First-principles data

a regular Si-O bond near the interface of Si4O5N2 on Si(001) (1.4 Å into the amorphous Si4O5N2 from interface 1, total charge 0, reaction: among the atoms of Si-O + H2O, a step that breaks O-H and forms Si-O and O-H) was studied in HISS (remark: one path at one site in one model; an end point may not be fully relaxed; not checked against measurements), where its initial-state energy relative to the isolated neutral site and gas-phase H₂O equals -0.21 eV and its FS energy referenced to the separated reactants, neutral site and gas-phase H₂O equals 0.63 eV. V_O near the nitrided SiO₂/polar-face 4H-SiC interface (2.1 Å into the amorphous SiO2 from interface 1, the Si face, (0001), of 4H-SiC against nitrided SiO2, total charge 0, reaction: Si-Si + H2O → Si-OH + H-Si) was studied in r2SCAN (remark: one path at one site in one model; not checked against measurements), where its initial-state energy relative to the isolated neutral site and gas-phase H₂O equals -0.52 eV, its saddle-point energy relative to the neutral site and H₂O at infinite separation equals 0.23 eV and its FS energy referenced to the separated reactants, neutral site and gas-phase H₂O equals -2.41 eV.